Calculations on polar orthorhombic (Pca21) ZrO2 with Cr on 18.8% of the cation sites and compensating vacancies on 4.69% of the O sites (stress-free, one quasi-random Zr26Cr6O61 cell) with r²SCAN+rVV10 (remark: the polar phase is strongly distorted) yield a Born effective charge Z* of Cr (average) of 3.35 e, a Born effective charge Z* of Zr (average) of 5.32 e and a Born effective charge Z* of O (average) of -2.60 e.